DFT-r2SCAN run on ScIrPtIn (I-4m2) finished: field gradient Vzz (Sc) = -1.13 ×10²¹ V/m², field gradient's asymmetry (Sc) = 0.00, quadrupole coupling size (Sc) = 6.00 MHz, highest NQR line (Sc) = 1.29 MHz, field gradient Vzz (In) = -0.52 ×10²¹ V/m², field gradient's asymmetry (In) = 0.00
DFT-r2SCAN run on Ni3CuZn2 (P4/mmm, tetragonal) finished: field gradient Vzz (Cu) = 0.73 ×10²¹ V/m², field gradient's asymmetry (Cu) = 0.00, quadrupole coupling size (Cu) = 3.87 MHz, highest NQR line (Cu) = 1.93 MHz, field gradient Vzz (Zn) = -0.22 ×10²¹ V/m², field gradient's asymmetry (Zn) = 0.00
DFT-r2SCAN run on HfZrSi2 (P21/m) finished: field gradient Vzz (Hf) = -3.58 ×10²¹ V/m², field gradient's asymmetry (Hf) = 0.60, quadrupole coupling size (Hf) = 292 MHz, highest NQR line (Hf) = 60.2 MHz, field gradient Vzz (Zr) = -1.72 ×10²¹ V/m², field gradient's asymmetry (Zr) = 0.14
DFT-r2SCAN run on Pt6Ga8Ge (R-3, rhombohedral) finished: field gradient Vzz (Ge) = 14.7 ×10²¹ V/m², field gradient's asymmetry (Ge) = 0.00, quadrupole coupling size (Ge) = 69.7 MHz, highest NQR line (Ge) = 11.6 MHz